First-principles data

When N replacing Se (N_Se) in rhombohedral Bi2Se3 (substitutional on Wyckoff letter c (multiplicity 6), bismuth coordination number 3, mean neighbour distance 2.85 Å) is calculated with HSE (remark: a charge may not be stable; a further charge may be stable; this method missed its lab check), the highest thermodynamically stable charge state is 5 e and the lowest stable charge state q is -1 e. When Au replacing Y (Au_Y) in YAG (Y3Al5O12) is calculated with r2SCAN with HSE06 band edges, the highest thermodynamically stable charge state is 2 e and the lowest stable charge state q is -2 e. We ran HSE on a gadolinium substitutional on germanium in alpha-GeSe (remark: a further charge may be stable; this method missed its lab check) and found that its highest thermodynamically stable charge state is 1 e and its lowest stable charge state q is 0.00 e. When Hf replacing In (Hf_In) in cubic ordered In0.25Al0.75P (P-43m, no. 215) (ordered alloy) is calculated with HSE (remark: a further charge may be stable; this method missed its lab check), the highest thermodynamically stable charge state is 1 e and the lowest stable charge state q is 0.00 e. When interstitial Co (Co_i) in t-Te is calculated with DD-RSH-CAM (remark: a lower state may be missing; a further charge may be stable; this method missed its lab check), the highest thermodynamically stable charge state is 1 e and the lowest stable charge state q is 0.00 e. When Bi replacing Nb (Bi_Nb) in ferroelectric LiNbO3 (R3c, no. 161) is calculated with DD-RSH-CAM (remark: the carriers may be the host's own; a charge may not be stable), the highest thermodynamically stable charge state is 4 e. When Pd replacing Ga (Pd_Ga) in luzonite-type Ga0.75Al0.25As (ordered alloy) is calculated with HSE, the highest thermodynamically stable charge state is 1 e and the lowest stable charge state q is -2 e. We ran HSE on Y replacing Zn (Y_Zn) in orthorhombic ordered Mg0.5Zn0.5O (Pmc21, no. 26) (ordered alloy) (remark: a further charge may be stable; this method missed its lab check) and found that its highest thermodynamically stable charge state is 1 e and its lowest stable charge state q is 0.00 e. When interstitial Ni (Ni_i) in cubic ordered AlSb0.75As0.25 (P-43m, no. 215) (ordered alloy) is calculated with r2SCAN+rVV10 with HSE06 band edges (remark: a lower state may be missing; a charge may not be stable), the highest thermodynamically stable charge state is 2 e. When Bi replacing B (Bi_B) in cubic BAs is calculated with HSE (remark: a further charge may be stable), the highest thermodynamically stable charge state is 2 e and the lowest stable charge state q is 0.00 e. When interstitial Al (Al_i) in monoclinic As2Se3 (C2/m, no. 12) is calculated with DD-RSH-CAM (remark: a charge may not be stable; a lower state may be missing; this method missed its lab check), the highest thermodynamically stable charge state is 3 e. When Y replacing Ti (Y_Ti) in tetragonal BaTiO3 (P4mm, no. 99) is calculated with r2SCAN with HSE06 band edges (remark: the perfect host is probably unstable at 0 K; the carriers may be the host's own; a charge may not be stable; this method missed its lab check), the highest thermodynamically stable charge state is 1 e. When interstitial O (O_i) in zinc-blende CdTe (F-43m, no. 216) is calculated with DD-RSH-CAM (remark: a lower state may be missing; a further charge may be stable; this method missed its lab check), the highest thermodynamically stable charge state is 0.00 e and the lowest stable charge state q is -2 e. We ran DD-RSH-CAM on Er replacing Zn (Er_Zn) in cubic ZnSe (remark: this method missed its lab check) and found that its highest thermodynamically stable charge state is 1 e and its lowest stable charge state q is 0.00 e. We ran DD-RSH-CAM on Ir replacing In (Ir_In) in cubic ordered In0.75Al0.25As (P-43m, no. 215) (ordered alloy) (remark: a charge may not be stable) and found that its highest thermodynamically stable charge state is 2 e. We ran DD-RSH-CAM on vanadium replacing In in zinc-blende InSb (remark: a charge may not be stable; this method missed its lab check) and found that its highest thermodynamically stable charge state is 0.00 e and its lowest stable charge state q is -1 e. We ran HSE on interstitial Na (Na_i) in rhombohedral Bi3SbTe6 (R-3m, no. 166) (ordered alloy) (remark: a lower state may be missing; this method missed its lab check) and found that its highest thermodynamically stable charge state is 1 e and its lowest stable charge state q is 0.00 e.